formula	symmetry	case	theory	result	experiment
NaSi2N3	Cmc21	-	r2SCAN+rVV10	electron effective mass 0.42 m_e	-
LaAlH6	R-3	temperature: 300, bands: hse06, carriers: holes, doping: 19	r2SCAN's bands fitted to HSE06's (with spin-orbit coupling)	band gap of the bands used, in HSE06 with spin-orbit coupling 3.44 eV	-
Li3Al	Pm-3m	-	DFT-r2SCAN	largest atomic moment 0.06 μB; magnetisation 0.06 T; size of the spin polarisation at Fermi level 11 %; lead of parallel spins over the best other order 5 meV per magnetic atom	-
Ca3Cu2S2F4	R-3m	-	DFT-HSE06	calculated least direct gap 3.04 eV	-
TaO2(ClO2)	Cc	-	r2SCAN, of the electrons alone, at long wavelengths	birefringence 0.100; refractive index 2.076	-
RaCdBiP	P4/nmm	-	r2SCAN+rVV10	formation energy -0.67 eV/atom	-
NaRh2As2	I4/mmm	-	DFT-PBEsol	resistivity at 300 K 44.1 μΩ cm	-
Ca3Ni4As4	P-6m2	-	DFT-r2SCAN	formation energy -0.63 eV/atom	-
Ba2LuBiO6	R-3	-	a calculation of effective masses (r2SCAN on HSE06's structure, without spin-orbit coupling)	mean hole mass 1.32 mₑ; density-of-states mass of the electrons 0.39 mₑ; electron mass in the lightest direction 0.38 mₑ; electron mass in the heaviest direction 0.41 mₑ; electrons' distance to the next band at their edge 3.07 eV; density-of-states mass of the holes 4.69 mₑ	-
Na2AlBS4	I-4	-	r2SCAN+rVV10	magnetic moment 0.00 μB/atom	-
CaPdZn4	P-6m2	-	DFT-PBEsol	magnetic moment 0.00 μB/atom	-
dimanganese trioxide	R-3	double counting: following, kelvin: 600	PBEsol+DMFT at 600 K, paramagnetic	paramagnet's gap by DMFT 2.7 eV; paramagnet's largest lasting local moment along one axis by DMFT 4.8 μB; largest instantaneous local moment along one axis by DMFT 4.81 μB	Mn2O3 (ζ, perovskite, P-1): band gap = 0.45 eV (direct)
CsPdPtSe3	C2/m	gap: own, wavelength: 589, thickness: 500	r2SCAN+rVV10	calculated height of the onset of absorption above the band gap 0.25 eV; calculated Kane energy of the transition across the least direct gap 0.18 eV; spread of the onset of absorption between polarisations 0.15 eV; absorption coefficient at 589 nm 28.99 per μm; limiting solar efficiency of a film 500 nm thick 16.0 %; refractive index at 589 nm 3.10	-
Na7InS3	I4/mmm	-	DFT-r2SCAN	volume 23.7 Å³/atom	-
zinc-blende cadmium(II) sulfide	-	-	r2SCAN, averaged at 300 K	mean hole mass 0.88 mₑ	CdS (P63mc): hole mass = 0.8 m_e (density-of-states)
Na2Ba2Pt	P63/mmc	no spin	r2SCAN+rVV10	density 3.95 g/cm³; cohesive energy 2.84 eV/atom; states at Fermi level 0.661 per eV per atom	-
Sr2Pd2Cd	Immm	-	DFT-r2SCAN	resistivity at 300 K of a square wire 8 nm wide in r2SCAN 18.1 μΩ cm	-
LaPdHg	P-62m	-	DFT-r2SCAN	density 10.38 g/cm³; energy above competing phases -20 meV/atom; cohesive energy 3.62 eV/atom; states at Fermi level 0.70 per eV per atom	-
diantimony trioxide	P42/nmc	-	r2SCAN, of the electrons alone, at long wavelengths	birefringence 0.104; refractive index 2.340	Sb2O3 (senarmontite, Fd-3m): refractive index = 2.073 (red light); Sb2O3 (valentinite, Pccn): size of the birefringence = 0.17 (single crystal)
Na2Ag2Br3Cl	P4/mmm	-	r2SCAN, harmonic	lowest optical phonon at Γ (negative if imaginary) by r2SCAN 27 cm⁻¹; highest phonon at Γ without the LO shift by r2SCAN 191 cm⁻¹; lowest phonon among the waves that double the cell (negative if imaginary) by r2SCAN 17 cm⁻¹; most imaginary phonon (negative, or 0 if there is none) by r2SCAN 0 cm⁻¹; top of the phonon spectrum by r2SCAN 208 cm⁻¹; mean phonon frequency by r2SCAN 100 cm⁻¹	-
Hf5Si3N	Cmcm	-	r2SCAN+rVV10	calculated band gap 0.00 eV	-
KAuCd4As2	R-3m	-	DFT-PBE	volume 27.3 Å³/atom	-
barium magnesium carbonate	R-3m	-	G0W0 from r2SCAN (with r2SCAN's spin-orbit coupling added)	calculated least direct gap by G0W0 with spin-orbit coupling 7.76 eV; calculated excess of the least direct gap over the band gap by G0W0 with spin-orbit coupling 0.11 eV	-
Na3TbTl4	I-4m2	-	DFT-r2SCAN	density 8.29 g/cm³; energy above competing phases -7 meV/atom; states at Fermi level 0.39 per eV per atom	-